First-principles data

HSE06 + transition-state theory with a kT/h prefactor gives the •Si≡Si3 defect near the SiO2/Si(001) interface in model 3 (0.8 Å into the Si from interface 2, total charge +1, reaction: Si-H + H on an anion → bare Si + H2) (remark: one path at one site in one model; the H2 is bound to the site; the reactants have a lower arrangement; this method missed its lab check) a log10(k_forward [s⁻¹]), ZPE included, at 125 °C of 10.7 and a log10(k_forward [s⁻¹]), ZPE included, at 400 °C of 11.9.
HSE06 + transition-state theory with a kT/h prefactor gives an O dangling bond (backed by one Si) near the interface of SiO2 on Si0.75Ge0.25(001) strained to Si (5.3 Å into the amorphous SiO2 from interface 1, total charge 0, reaction: O-H + H′2 → O-H′ + HH′) (remark: one path at one site in one model; the reactants have a lower arrangement; this method missed its lab check) a log10(k_forward [s⁻¹]), ZPE included, at 125 °C of -21.7 and a log10(k_forward [s⁻¹]), ZPE included, at 400 °C of -7.3.
HSE06 + transition-state theory with a kT/h prefactor predicts that a C dangling bond (backed by three Si) near the interface of SiO2 on the polar faces of 4H-SiC (0.8 Å into the 4H-SiC from interface 2, the C face, (000-1), of 4H-SiC against SiO2, total charge 0, reaction: C• + HF → C-F + H) (remark: one path at one site in one model; not checked against measurements) has a log10(k_forward [s⁻¹]), ZPE included, at 125 °C of -27.1, a log10(k_forward [s⁻¹]), ZPE included, at 400 °C of -10.5, a log10(k_rev/s⁻¹) with zero-point energy correction at 125 °C of 2.2 and a log10(k_rev/s⁻¹) with zero-point energy correction at 400 °C of 6.8.
r2SCAN + transition-state theory with a kT/h prefactor predicts that near-interface oxygen vacancy in a-SiO2/a-InGaZnO4, structural model 2 (5.4 Å into the amorphous SiO2 from interface 1, total charge 0, reaction: Si-Si + H2O → Si-OH + H-Si) (remark: one path at one site in one model; may include a change elsewhere in the stack; not checked against measurements) has a log10(k_forward [s⁻¹]), ZPE included, at 125 °C of -15.7, a log10(k_forward [s⁻¹]), ZPE included, at 400 °C of -3.8, a log10(k_rev/s⁻¹) with zero-point energy correction at 125 °C of -17.1 and a log10(k_rev/s⁻¹) with zero-point energy correction at 400 °C of -4.6.
RPBE + transition-state theory with a kT/h prefactor predicts that a near-interface Si dangling bond backed by three N, Si3N4 on GaN(1-100) (5.0 Å into the amorphous Si3N4 from interface 2, total charge 0, reaction: Si• + H2 → Si-H + H) (remark: one path at one site in one model; the released atom ends up bonded, not free; an end point may not be fully relaxed; the bonds that change differ from those named; more than one step, with one saddle converged; not checked against measurements) has a log10(k_forward [s⁻¹]), ZPE included, at 125 °C of 8.5 and a log10(k_forward [s⁻¹]), ZPE included, at 400 °C of 10.5.